compound & system & functional & remark & C_Q(¹⁷O) [MHz] & EFG asymmetry parameter η \\
\hline
amorphous In-Ga oxide (In:Ga = 1:5) & O atom (bonded to 4 Ga; to 3 Ga without the defect; 3.63 Å from the defect) at interstitial H (charge -1; as H on metal; nearest metals Ga at 1.7 Å, Ga at 1.8 Å, Ga at 2.3 Å, Ga at 2.8 Å and In at 3.3 Å) & DFT (r2SCAN) & such values missed their lab check; a learned potential made the glass; usually not the lowest form at this charge & 2.10 & 0.73 \\